Simulation summary

amorphous indium zinc oxide with an atomic In:Zn ratio of 1:2, Zn atom (bonded to 5 O; 3.86 Å from the defect) at interstitial H (charge -1; as a hydroxyl; nearest metals Zn at 2.2 Å, In at 2.5 Å, Zn at 2.5 Å, Zn at 2.6 Å and Zn at 2.7 Å) | DFT-r2SCAN (remark: not checked against measurements; a learned potential made the glass; it may ionize in a larger cell; metals trap two of the electrons, and in HSE06 such forms are almost never as stable as charge +1; includes a lasting rearrangement of the glass; without the cell's charged background, about 0.2 eV higher per unit of positive charge; with the core hole its sign may differ) | initial-state chemical shift of the Zn 1s binding energy from its mean in the defect-free film: -0.19 eV | Zn 1s BE shift (initial state only, same atom, defective minus pristine): -0.02 eV
amorphous indium gallium oxide with an atomic In:Ga ratio of 2:1, O atom (neighbours Ga at 1.88 Å (which has 4 O), In at 2.11 Å (3 O), In at 2.23 Å (6 O), In at 2.47 Å (6 O); 3.99 Å from the defect) at an O vacancy holding one H (charge 0; as H on metal; the missing O was bonded to 2 In and 2 Ga; nearest metals Ga at 1.9 Å, Ga at 2.1 Å, In at 2.2 Å, In at 2.6 Å and Ga at 3.4 Å) | DFT-r2SCAN (remark: a learned potential made the glass; the structure isn't a minimum in HSE06; it may ionize in a larger cell; this form is never the stable one in HSE06) | atomic s spin population ρ$_s$ in the PAW sphere: 0.005 electrons | l = 1 projected spin population in the atom's PAW augmentation sphere: 0.043 electrons
β-Ga2O3 [C2/m], Li on Ga's site next to interstitial H, on the Ga site with 4 O neighbours at a mean 1.84 Å, net spin 2 μB at charge +1 and 1 μB at charge 0 | HISS (remark: from an extrapolated curve; such barriers missed their lab check, and real ones can be far lower) | classical electron capture barrier at charge +1 from the configuration coordinate diagram: 0.75 eV
monoclinic zirconium oxide, Sc–vacancy complex (Sc$_{Zr}$–Vac$_{O}$), S = 1/2 center of charge +2 and roughly C1 symmetry, on the O site coordinated by 3 Zr at 2.09 Å on average | r2SCAN on HSE06 geometries | spin population summed over all O atoms: 1.04 electrons | spin population summed over all Sc atoms: -0.01 electrons | spin population summed over all Zr atoms: -0.03 electrons
pristine (111) facet of Rh, ordered monolayer of the thiol C11H22S (R-SH → RS* + ½ H2, R = undec-10-enyl), coverage 4.6 molecules nm⁻², 2 per surface cell | r2SCAN+rVV10 on rev-vdW-DF2 geometries (remark: not checked against measurements) | average reaction energy per adsorbate (uncoated surface and gas as reference, negative = favourable): -2.99 eV | Φ$_{bare}$: 5.25 eV
indium(III) phosphide (InP) [F$\bar{4}$3m], ordered alloy with As substituting for 1 of 8 P atoms, charge-neutral In$_8$P$_7$As cell with F$\bar{4}$3m symmetry, sheared on the (111) plane in the [11$\bar{2}$] direction, remaining stresses relaxed to zero | DFT-PBEsol | true shear stress τ at γ = 21%: 3.37 GPa | true shear stress τ at γ = 24.5%: 3.62 GPa | true shear stress τ at γ = 28%: 3.77 GPa | true shear stress τ at γ = 31.5%: 3.83 GPa | true shear stress τ at γ = 35%: 3.74 GPa | true shear stress τ at γ = 38.5%: 3.42 GPa
an O vacancy with added H near the interface of amorphous La2O3 on amorphous SiO2, 0.3 Å into the amorphous SiO2 from interface 1 | HISS (remark: one site in one model; a metastable level in HSE06; the same calculation in HSE06 missed its lab check) | (+1/0) charge transition level above the VBM of amorphous La$_2$O$_3$: 4.98 eV
HZO (HfZrO$_4$) [Pc], Ga–Ti complex (Ga$_{Hf}$–Ti$_{Hf}$), polar orthorhombic phase, Hf and Zr in alternate (001) planes, charge 0, spin 1/2, about C1 symmetry, nucleus: Zr with 7 O at 2.03 to 2.25 Å, 2.18 Å from the atom with the most spin | DFT-HSE06 (remark: hardly checked against measurements for such a metal; a lower, rearranged state exists; the isotropic part lacks core polarization) | Zr-91 spin-dipolar hyperfine constant A$_{dip}$ (A∥ = A$_{iso}$ + 2A_dip): -0.35 MHz
gallium(III) nitride (GaN), Au substitutional on Ga, charge -1, spin 1/2, about C3v symmetry, nucleus: Ga with 4 N at 1.88 to 1.96 Å, 3.21 Å from the atom with the most spin, mean of 6 alike | r2SCAN on HSE06 geometries (remark: the isotropic part lacks core polarization; in a test radical the isotropic part was over 25% off the all-electron value) | Fermi contact term for ⁶⁹Ga: -5.72 MHz | Ga-69 dipolar hyperfine constant A$_{dip}$ (A∥ = A$_{iso}$ + 2A_dip): 0.36 MHz
monoclinic hafnium dioxide, In–N complex (In$_{Hf}$–N$_{O}$), charge +3, spin 1/2, on the O site with 3 Hf at a mean 2.08 Å, about C1 symmetry, nucleus: O with 1 N at 1.37 Å and 3 Hf at 2.24 to 2.38 Å, 1.37 Å from the atom with the most spin | DFT-HSE06 | isotropic part of the ¹⁷O hyperfine tensor: -13.3 MHz | axial component of the ¹⁷O hyperfine tensor, (A∥ − A$_{iso}$)/2: -21.3 MHz | ¹⁷O nuclear quadrupole coupling e²Qq/h: -12.3 MHz | EFG asymmetry parameter η: 0.40 | ∫(ρ↑ − ρ↓) dV over the atom's Voronoi cell: 0.108 electrons | s contribution to the site's PAW-sphere spin magnetisation: 0.002 electrons
heavily doped Si (Fd-3m) with Zn substituting for 1.56% of the host atoms (7.7×10²⁰ cm⁻³), neutral dopant in a -43m configuration, repeated periodically, cell clamped at the dopant-free r2SCAN lattice | DFT-r2SCAN (remark: not checked against measurements) | average Zn nearest-neighbor distance: 2.375 Å | Zn off-center displacement: 0.00 Å | average distance from the original host atom to its nearest neighbors before substitution: 2.357 Å
pristine Ru(0001) slab, band of the antisymmetric C-H stretch of CH3 bonded to N (10 modes per cell) at the reacting site after the step Ti(NMe2)4 → Ti(NMe2)3* + NMe2*, cell area 1.0 nm² | rev-vdW-DF2 (remark: such values missed their lab check in r2SCAN+rVV10; the product may have lower forms) | intensity-weighted ⟨ν̃_harm⟩: 2895 cm-1
Si–C bond cleavage by aqueous OH⁻ in the low-k organosilicate cluster model Si(OH)$_3$-CH$_3$, 4 extra explicit H2O, [etchant] = 1 M, associative pathway | PBE0-D3(BJ)/SMD//B3LYP-D4 (remark: this method missed its lab check; the change with temperature is unreliable; B3LYP-D4 and ωB97M-V disagree, so the saddle may be misplaced) | per-bond log10 TST rate (rate in s⁻¹) for 1 M etchant at T = 80 °C: -7.6
4H-silicon carbide [P6$_3$mc], Ir interstitial, 4H polytype, charge 0, spin 1/2, about C1 symmetry, nucleus: C with 4 Si at 1.82 to 2.06 Å and 1 Ir at 2.15 Å, 3.36 Å from the atom with the most spin | DFT-HSE06 | smallest-magnitude principal value of the ¹³C hyperfine tensor: -4.71 MHz | ¹³C hyperfine principal value A$_2$ (intermediate in magnitude): -5.52 MHz | largest-magnitude principal component of the carbon-13 HFC tensor: 13.9 MHz | part of the ¹³C hyperfine constant a$_{iso}$ due to core-electron spin polarization: -6.67 MHz
GaP (F-43m) with C on 1.56% of the Ga sites (3.9×10²⁰ cm⁻³), periodic array of neutral dopants, at the undoped r2SCAN lattice, no spin-orbit coupling | TASK on r2SCAN geometries (remark: not checked against measurements; one dopant per cell can't show mixed charge states) | number of free carriers per dopant atom in the host bands: 0.00
single Os adatom on unpassivated Ti-terminated TiN(111) | transition-state theory on RPBE with rev-vdW-DF2's prefactor (remark: the same calculation in r2SCAN+rVV10 missed its lab check on barriers; the program warned about an electronic state; the slab's magnetism may be an artefact) | jump rate per path along the easiest diffusion direction at 25 °C: 8.2e+06 s⁻¹ | jump rate per path along the easiest diffusion direction at 100 °C: 9.6e+07 s⁻¹ | jump rate per path along the easiest diffusion direction at 250 °C: 1.6e+09 s⁻¹ | jump rate per path along the easiest diffusion direction at 400 °C: 7.5e+09 s⁻¹
Ta(NMe2)5 adsorbed on hydroxylated wurtzite ZnO(10-10), with 3.0 terminal OH, 3.0 bridging OH and 3.0 H2O per nm², coverage 0.75 per nm², intact | rev-vdW-DF2//r2SCAN+rVV10 (remark: not checked against measurements; the gap nearly closes, so it's sensitive to the cell and method; at best metastable, as a reacted form is lower in r2SCAN+rVV10) | adsorption energy (negative if bound): -0.68 eV
interstitial H near the interface of SiO2 on Si0.75Ge0.25(110) strained to Si, 0.2 Å into the Si0.75Ge0.25 from interface 1, bonded to 1 Si at charge +1, bonded to 1 Si at charge -1 | TASK (remark: one site in one model; its rebonding leaves an atom further out short of a bond; its depth differs with its charge; the same calculation in HSE06 missed its lab check) | (+1/-1) charge transition level above the VBM of Si$_{0.75}$Ge$_{0.25}$: 0.49 eV
cubic diamond (carbon), substitutional S dopant, charge +1, spin 1/2, about C3v symmetry, nucleus: C with 4 C at 1.53 to 1.54 Å, 3.82 Å from the atom with the most spin, mean of 3 alike | r2SCAN on HSE06 geometries | ∫(ρ↑ − ρ↓) dV over the atom's Voronoi cell: 0.012 electrons
the aqueous cleavage of the Si-O bond of Si(OH)3-OSi(CH3)3 (a cluster model of a silylated oxide or low-k film) by H3PO4, 3 further explicit waters, etchant at 1 mol/L, an alternative to the lowest path found, associative path | ωB97M-V/SMD//B3LYP-D4 (remark: this method missed its lab check) | Gibbs free energy barrier at 25 °C (largest rise from the reactants or any preceding minimum): 80.9 kJ mol⁻¹
Zn$_2$SiO$_4$ in the amorphous state, reaction Zn-O + H2 → Zn-H + H-O of one molecule with one Zn-O bond, lowest obtained in a survey of bonds of the same type | r2SCAN+rVV10 (remark: this method missed its lab check on reaction energies; a learned potential made the glass; the search is unsure in glasses with a metal; reducing the cations instead may be far more favourable) | energy of the product minus that of the free molecule plus the empty glass: -0.67 eV
HfSiO4 [I41/amd], Ni on Si's site | r2SCAN with HSE06 band edges (remark: such peaks were too low in GaN; this method missed its lab check on levels) | emission maximum assuming radiative hole capture by a center of charge -2: 2.93 eV
reaction CH$_3$C(O)OOH + Si(OH)$_3$(Si(GeH$_3$)$_3$) → CH$_3$COOH + Si(OH)$_3$(OSi(GeH$_3$)$_3$) in aqueous solution, 1 M undissociated species in pure water, implicit solvent only | ωB97M-V/SMD//B3LYP-D4 (remark: checked against only a few measurements) | G(products) − G(reactants) at 25 °C: -518.5 kJ mol⁻¹ | E$_{el}$(products) − E$_{el}$(reactants): -524.2 kJ mol⁻¹
amorphous 1:3:6 indium-gallium-zinc oxide, Zn atom (neighbours O at 1.91, 1.95 and 2.08 Å; H at 1.71 Å; nearest metal Zn at 2.58 Å; 1.71 Å from the defect) at an O vacancy holding two H (charge 0; as two H on metals; the missing O was bonded to 4 Zn; nearest metals Zn at 1.8 Å, Zn at 2.1 Å, Zn at 2.4 Å, Zn at 2.8 Å and Ga at 3.4 Å) | r2SCAN ΔSCF (remark: not checked against measurements; a learned potential made the glass) | Zn 2p binding energy relative to the average for zinc in the defect-free film: 0.16 eV